Simulation summary

- Hf2Ta4Rh5Ir2Sb7 in #1, He_i defect: r2SCAN (remark: in a cell of 20 atoms) ΔV_rel(He_i) 2.2 Å^3
- La4O5Te in I-4m2, (101) surface: r2SCAN surface energy σ 0.72 J m-2
- CaAl4O7 in #15: HSE06 computed energy band gap 5.83 eV
- Na2TaW5N8 in P3m1: r2SCAN rigidity modulus 154 GPa, modulus of elasticity 383 GPa
- RbZn2GaS4 in #15: r2SCAN heat of formation -1.12 eV/atom
- Rb6Cu3MnTa2Se4S8 in Fddd, neutral Cu vacancy: r2SCAN M_tot(with vacancy) − M_tot(pristine) 1 μB
- Zr3As in #63: r2SCAN heat of formation -0.81 eV/atom
- KBa4Sr3Bi3Te3 in R3, neutral Te vacancy, Te-rich: r2SCAN+rVV10 defect formation energy 4.60 eV
- Ta9TlGaTe4 in #123: r2SCAN net magnetic moment μ 0.00 μB/atom
- Tm3AlO6 in Cmc21: DD-RSH-CAM (remark: 4f levels left out) computed DD-RSH-CAM minimum direct gap minus fundamental gap 0.13 eV
- ScGaO3 in #12: r2SCAN heat of formation -2.97 eV/atom
- NiPt2Sn6 in #164: r2SCAN net magnetic moment μ 0.00 μB/atom